ZnCu4Th [No. 186] by r2SCAN -> net magnetic moment 0.00 μB/atom
Hg2Sb2O7 [No. 227] by SCAN -> volume 12.8 Å³/atom